* Ti2TaSiC4 in P3m1, -0.8% strain applied along the [0001] axis: MACE-MPA-0 (machine-learned potential) volume 13 Å³/atom
* LiZn2GaO4 in I-42m: DFT (PBEsol) εs 8
* Mg4PtCuGe2 in P-6m2: DFT (PBEsol) lowest optical-branch frequency at the BZ center (negative for an imaginary mode) 54.27 cm^-1
* MgZnS2 in I-42d, at 2 GPa: r2SCAN meta-GGA lowest optical-branch frequency at the BZ center (negative for an imaginary mode) 100.2 cm^-1, ε∞ (isotropic average) 4.517, static refractive index n(0) averaged over directions 2.125, birefringence Δn (ne − no) 0.015
* Cu2CdSiSe4 in I-42m: DFT (PBEsol) (remark: without LO-TO splitting) highest-frequency Γ mode without LO–TO splitting 401 cm^-1
* potassium barium strontium iodide (K2BaSrI6) in R3: PET-MAD-S 1.6 (machine-learned potential) formation energy per atom -2.0 eV atom⁻¹
* HgSiN2 in I-42d: HSE06 hybrid DFT calculated band gap 1.6 eV
* Cd4RbP2As in R-3m, +1% isotropic strain within the (0001) plane: DFT (PBEsol) volume 25 Å³/atom
* strontium calcium oxide (SrCa5O6) in C2/m, -1% isotropic strain within the (001) plane: r2SCAN meta-GGA (remark: without LO-TO splitting) highest-frequency Γ mode without LO–TO splitting 488 cm^-1
* Cu2FeGeSe4 in I-42m: r2SCAN meta-GGA max. Γ phonon freq. (computed cell) 273.4 cm^-1, maximum spin magnetic moment on a single atom 3.352 μ_B
* ordered Ge0.75Si0.25 in P-4m2: HSE06 hybrid DFT calculated minimum direct band gap 1.248 eV
* Ga4Al2As5Sb in P3m1: DFT (PBEsol) G_Hill 36.30 GPa, E_VRH 91.67 GPa, c11 116.7 GPa, c12 44.69 GPa, c13 29.74 GPa, c33 137.8 GPa
* ordered Cs0.5K0.5Br in R-3m: DFT (PBEsol) c13 11.16 GPa, c33 19.84 GPa, c44 10.78 GPa, Poisson's ratio (Voigt–Reuss–Hill average) 0.290, isotropic aggregate VP 2.571 km/s, polycrystalline shear wave velocity 1.397 km/s
* barium strontium silver phosphide (BaSrAg2P2) in P-3m1, -2.4% isotropic strain within the (0001) plane: PET-MAD-S 1.6 (machine-learned potential) strain-induced change in total energy 12.74 meV per atom, direction-averaged in-plane stress σip (positive for tension) -3.523 GPa
* Ta-Ru-Al compound TaRu5Al4 in P4/mmm: DFT (PBEsol) bulk modulus B 228 GPa
* beryllium magnesium cadmium telluride (BeMgCd2Te4) in P-42m, -0.8% isotropic strain within the (001) plane: DFT (PBEsol) (remark: without LO-TO splitting) highest-frequency Γ mode without LO–TO splitting 412 cm^-1